With PBEsol, we obtain for CaLaIrCu [P3m1] an enthalpy of formation of -0.3 eV per atom. Calculations on ordered Mg0.4Cd0.6S [Cm] with AM05 (remark: doubtful: it includes the strain energy of another functional's geometry) yield an enthalpy of formation of -0.9 eV per atom. With r2SCAN, we obtain for CaAl2Cu4 [I4/mmm] an enthalpy of formation of -0.2 eV per atom. Calculations on Pt2AgGa2 [P-3m1] with PBEsol yield an enthalpy of formation of -0.4 eV per atom. Calculations on SrZnGa [P63/mmc] with HSE06 (remark: doubtful: it relaxed to a cell whose proportions differ from the given one's by over 8%) yield an enthalpy of formation of -0.4 eV per atom. Calculations on IrAsTe [P213] with PET-MAD-S 1.6 (machine-learned potential) yield an enthalpy of formation of -0.5 eV per atom. With rVV10, we obtain for TiSn2S3Se3 [P3m1] an enthalpy of formation of -0.6 eV per atom. With PBEsol, we obtain for SrMgAu2Zn2 [P-3m1] an enthalpy of formation of -0.5 eV per atom.